{"formula": "zinc blende AlN doped with 25% Y on the cation sites", "case": "cell and ions relaxed to zero stress, single Al₃₆Y₁₂N₄₈ SQS cell", "xc": "r2SCAN+rVV10", "remark": "not checked against measurements", "energy relative to the wurtzite phase [meV per formula unit]": 14.7}